{"compound": "a-InGaZnO4", "system": "Zn atom (with a share of the trapped electrons; neighbours O at 2.03, 2.04 and 2.13 Å; nearest metal Ga at 2.56 Å; 1.8 Å from the defect) at an O vacancy (charge 0; the missing O was bonded to 1 In, 1 Ga and 1 Zn; nearest metals Ga at 1.7 Å, Zn at 1.8 Å, In at 2.4 Å, Zn at 3.2 Å and In at 3.4 Å)", "method": "r2SCAN ΔSCF", "remark": "not checked against measurements; a learned potential made the glass", "zinc 2p core-level binding energy minus its mean value in the film without defects [eV]": -0.14}